Q: What does r2SCAN+rVV10 give for MoO2Cl2 on the bare p(2×2)-reconstructed Si(100) surface with buckled dimers (coverage 0.85 per nm², reacted: split into MoO2Cl (on Si) and Cl (on Si), 1 Mo-Cl bond opened) (remark: this method missed its lab check; other products may be lower)?
A: The adsorption energy with surface reaction, referenced to the gas-phase molecule (exothermic negative) is -4.19 eV.